First-principles data

ordered Ba1.5Sr0.5MgSi2O7 in #8 by rigid-ion Morse (force field) → cell volume per atom 15.4 Å³/atom
Ag2IrCu21 in P2/m by HISS → computed bandgap energy 0.00 eV
La3CdAlS7 in P63 by HSE06 → computed widest DOS gap near the Fermi level E_F 3.356 eV, computed occupied-unoccupied gap 3.356 eV
Au5Ag in Cmmm, (010) surface, 12.4 Å film by r2SCAN+D3(BJ) (remark: doubtful) → WF 4.97 eV
Cu2Se3SiTeZn in #8, neutral Cu on the Te site (CuTe), supercell of 32 atoms by PBEsol (remark: doubtful) → net μ_spin per cell 0.328 μB, max. atomic spin moment m_s 0.038 μB
MgCd2Hg2S5 in Imm2 by r²SCAN → electron effective mass 0.14 mₑ
AlB2-type ScB2 in P6/mmm, Sr substituting for Sc, 1 in 8 by LDA → electronic density of states near the Fermi level (within about 0.4 eV) 0.324 states/eV per atom
Cd3Mg3STe5 in #156, neutral vacant Te site (VTe) (site 3 of 5), supercell of 48 atoms by r²SCAN → avg. 1NN radial relaxation around the defect (+ outward, − inward) -0.310 Å, largest displacement of a host atom 1.019 Å
ordered Ge0.5Si0.5O2 in #82, Al atom occupying a Ge lattice site (AlGe), 1 out of 5 by r²SCAN → net μ_spin per cell 1 μB, max. atomic spin moment m_s 0.152 μB
Au4BaBi in #216 by HSE06 (remark: doubtful) → electronic density of states near the Fermi level (within about 0.4 eV) 0.267 states/eV per atom
AuCuPd2Sn4 (10-10) in #164, 10.7 Å thick by HSEsol (remark: doubtful: it includes the strain energy of another functional's geometry) → surface energy γ 1.01 J/m²
V3Cr3W2 in C2 by LDA (remark: doubtful: it includes the strain energy of another functional's geometry) → mixing energy relative to V3W and Cr3W in the Immm structure -65.61 meV per atom
TaWS3Se in P1, P substituting for Se (next to 2 Ta and 1 W), 1 in 4 by PET-MAD-S 1.6 (machine-learned potential) (remark: doubtful: it includes the strain energy of another functional's geometry) → substitutional energy 1.30 eV
Ge11Si in P31m, neutral Li interstitial, 72-atom cell by HSE06 → computed widest DOS gap near the Fermi level E_F 0.553 eV, computed occupied-unoccupied gap 0.000 eV
Bi2Hg (10-11) in #164, 9.4 Å thick by PET-MAD-S 1.6 (machine-learned potential) → surface energy γ 0.32 J/m²
S3TeVW in #156, As atom occupying a S lattice site (As_{S}) (site 5 of 6), 1 out of 18 by r2SCAN+D3(BJ) → substitutional energy 1.63 eV
TiMnIr2Co2Al2 in P-4m2, neutral Co-on-Ti antisite, 32-atom cell, from the pure elements by r2SCAN+rVV10 (remark: doubtful: it includes the strain energy of another functional's geometry) → defect formation energy 2.27 eV
HfPd4Pt3 (0 1 0) in #71, 4.0 Å thick by rev-vdW-DF2 → WF 5.15 eV
Ag4AuGa in #38 by optB88-vdW → electronic density of states near the Fermi level (within about 0.4 eV) 0.272 states/eV per atom
Ca7CuO12Pt2 in #5, H atom occupying an O lattice site (HO) (site 3 of 6), 1 out of 24 by r²SCAN → net μ_spin per cell 1 μB, max. atomic spin moment m_s 0.614 μB
Co4IrRh2 (1 0 0) in #12, 4.2 Å thick by HSE06 → computed bandgap energy 0.00 eV
Ag2BiPSr2 (11-20) in #156, 9.3 Å thick by PBEsol → electron affinity (EA) 3.22 eV
MnSb4Se7 in #12, neutral vacant Sb site (VSb) (6-fold site), supercell of 36 atoms by PBEsol+DMFT (remark: not the ground state) → maximum dynamically screened moment of a d shell in the paramagnetic state 4.593 μB, largest equal-time local magnetic moment of any d shell 4.641 μB
Nb2GaC MAX phase in P63/mmc, Cr substituting for Nb, 1 in 16 by PBEsol → electronic density of states near the Fermi level (within about 0.4 eV) 0.437 states/eV per atom
GaIn2P3 in #25, neutral vacant In site (VIn) (site 1 of 3), supercell of 24 atoms by PBEsol (remark: doubtful) → computed widest DOS gap near the Fermi level E_F 0.631 eV
Al5As3Sb2 in R3m, (11-20) surface, 8.3 Å film by HSE06 → computed direct gap E_g,dir 1.835 eV
GeNiPd in #129, Au atom occupying a Pd lattice site (AuPd), Au doping level: 25% by r²SCAN → electronic density of states near the Fermi level (within about 0.4 eV) 0.378 states/eV per atom
Ru2PdNiGe4 in Pm by r²SCAN → electronic density of states near the Fermi level (within about 0.4 eV) 0.347 states/eV per atom
In5NP2Sb2 in #160 by r2SCAN+SOC → electronic density of states near the Fermi level (within about 0.2 eV) 0.090 states/eV per atom
Zn2GeSiP4 in I-4, Sn substituting for Si, 1 in 4 by HSE06 (remark: doubtful: it includes the strain energy of another functional's geometry) → substitutional energy 0.75 eV
BaCuSe2 in #129 by HSE12s → electronic density of states near the Fermi level (within about 0.2 eV) 0.251 states/eV per atom
F6Fr2Ni in #225, neutral F self-interstitial (F_{i}), supercell of 36 atoms by HSE06 → computed occupied-unoccupied gap 2.220 eV, net μ_spin per cell 1 μB, max. atomic spin moment m_s 0.839 μB